Calculated properties

| Crystal | Symmetry | Case | Theory | Remark | Result |
|---|---|---|---|---|---|
| Al5Mo | R-3c | antisite disorder, long-range order parameter -0.01, where 1 is ordered and 0 random | PBEsol | a cell changed shape, which a film might not allow | typical distance from Mo to the nearest Mo 2.90 Å; typical distance from Mo to the nearest Al 2.67 Å; typical distance from Al to the nearest Al 2.71 Å |
| HfN (hafnium mononitride) | Fm-3m, No. 225 | random substitution of hafnium by molybdenum, concentration 6% on the hafnium sublattice, 2.9 per 100 sites overall | PBEsol | - | typical distance from Mo to the nearest Mo 4.82 Å; typical distance from Mo to the nearest Hf 3.03 Å; typical distance from Mo to the nearest N 2.24 Å; typical distance from Hf to the nearest Hf 3.13 Å; typical distance from Hf to the nearest N 2.22 Å; typical distance from N to the nearest N 3.12 Å |